Computed values

compound  symmetry  case  functional  remark  formation energy E_f [eV]
Mo₃SnS₅Se₃  P3m1  neutral sulfur-site vacancy (site 4 of 5), 36-atom cell, from the pure elements  r2SCAN+rVV10  doubtful: the cells may differ in a second way, such as a distortion that only some of them made, so their differences needn't come from the stated change  -0.74
HfZr₂Cu  P4/mmm  neutral interstitial zirconium, 32-atom cell, from the pure elements  PBEsol  -  3.50
Ca₃Pd₂As₄  C2/m  neutral calcium-site vacancy (site 1 of 2), 36-atom cell, from the pure elements  PBEsol  doubtful  3.42
MgAg₆Al  P6̄m2  neutral silver-site vacancy (site 1 of 2), 24-atom cell, from the pure elements  r2SCAN+rVV10  doubtful: it includes the strain energy of another functional's geometry  0.93
Ga₇PAs₂Sb₄  Imm2  neutral antimony-site vacancy (site 4 of 4), 28-atom cell, from the pure elements  SevenNet-0 (machine-learned potential)  -  1.88
Ca₃Cu₈Ga₃  P1̄  neutral copper-on-gallium antisite defect (4-fold site), 28-atom cell, from the pure elements  SCAN+rVV10  doubtful: it includes the strain energy of another functional's geometry  0.87
Ti₂MoAu  P4/mmm  neutral titanium-on-molybdenum antisite defect, 32-atom cell, from the pure elements  r2SCAN+rVV10  -  0.45
SrY2Al9  R-3m  neutral Y interstitial, 48-atom cell, from the pure elements  LDA  doubtful: it includes the strain energy of another functional's geometry  2.21
IrNi₃Si₂  Pmc2₁  neutral iridium-site vacancy, 24-atom cell, from the pure elements  r2SCAN+SOC  doubtful: it includes the strain energy of another functional's geometry  1.26
K₃BiAs₆Se₁₂  P3̄  neutral selenium-on-arsenic antisite defect, 44-atom cell, from the pure elements  r2SCAN+D3(BJ)  -  1.41
YSc4  C2/m  neutral Sc vacancy, 30-atom cell, Y-rich  PBEsol  -  1.70
VCo₄Al₅  P4/mmm  neutral cobalt-site vacancy (site 2 of 2), 40-atom cell, from the pure elements  PET-OMat-S (machine-learned potential)  -  1.36
SrCu₂Al₃  Cmcm  neutral strontium-site vacancy, 24-atom cell, from the pure elements  optB88-vdW  doubtful: it includes the strain energy of another functional's geometry  2.04
ScPtZn  Cmcm  neutral interstitial zinc, 36-atom cell, from the pure elements  PBEsol  -  1.30
SrCuTiH₆  F4̄3m  neutral titanium-on-strontium antisite defect, 36-atom cell, from the pure elements  LDA  doubtful: it includes the strain energy of another functional's geometry  1.83
GaAl₂N₂As  P1  neutral copper interstitial defect, 24-atom cell, from the pure elements  r2SCAN+SOC  doubtful: it includes the strain energy of another functional's geometry  2.30
Ca₂Ni₂GaC  Immm  neutral interstitial calcium, 24-atom cell, from the pure elements  r2SCAN+rVV10  -  2.43
Y₄ZnSe₃  Pm3̄m  neutral zinc-site vacancy, 32-atom cell, from the pure elements  LDA  doubtful: it includes the strain energy of another functional's geometry  1.23
BaCu₂InS₄  I4̄2m  neutral barium-site vacancy, 32-atom cell, from the pure elements  LDA  doubtful: it includes the strain energy of another functional's geometry  7.39
La₄Si₃  I4̄3d  neutral lanthanum-site vacancy, 28-atom cell, La-rich  HSE06  doubtful: it includes the strain energy of another functional's geometry  4.23
La₅Ag₂Sn  I4/mcm  neutral tin-site vacancy, 32-atom cell, from the pure elements  HSE06  doubtful: it includes the strain energy of another functional's geometry  3.27
ordered MoAs₀.₇₅P₀.₂₅  Pm  neutral phosphorus-site vacancy, 32-atom cell, from the pure elements  HSE06  doubtful: it includes the strain energy of another functional's geometry  3.98
Hf₆CN₅  P2/m  neutral nitrogen-site vacancy (site 1 of 3), 24-atom cell, from the pure elements  LDA  doubtful: it includes the strain energy of another functional's geometry  4.26
Zn₇S₆Se  R3m  neutral sulfur-site vacancy (site 3 of 6), 42-atom cell, from the pure elements  PET-OMat-S (machine-learned potential)  -  3.62
SrGa₂Te₄  Cccm  neutral tellurium-site vacancy (site 1 of 2), 28-atom cell, from the pure elements  PBEsol  -  1.83
Au₃GaAl₂  P2₁/m  neutral gallium-on-aluminum antisite defect (8-fold site), 24-atom cell, from the pure elements  SevenNet-l3i5 (machine-learned potential)  -  0.42
Ca₂RhIn₃  R3̄m  neutral indium-on-rhodium antisite defect, 24-atom cell, from the pure elements  HSE06  doubtful: it includes the strain energy of another functional's geometry  0.84
ordered Ga₀.₃₇₅Al₀.₆₂₅As₀.₈₇₅Sb₀.₁₂₅  Cm  neutral aluminum-site vacancy (site 2 of 5), 32-atom cell, from the pure elements  PBEsol  -  3.02
ordered Hf₀.₇₅Zr₀.₂₅Se₁.₇₅Te₀.₂₅  P3m1  neutral hafnium-site vacancy (site 2 of 3), 36-atom cell, from the pure elements  HSE06+D3(BJ)  doubtful: it includes the strain energy of another functional's geometry  9.24
LaRhPtAl2  P4/nmm  neutral Pt vacancy, 30-atom cell, from the pure elements  PBEsol  -  3.26
HfZrZn2  P4/mmm  neutral Hf vacancy, 32-atom cell, from the pure elements  TM  doubtful: it includes the strain energy of another functional's geometry  2.71
BaCu2S2  Pnma  neutral S vacancy (site 1 of 2), 40-atom cell, from the pure elements  optB88-vdW  doubtful: it includes the strain energy of another functional's geometry  3.59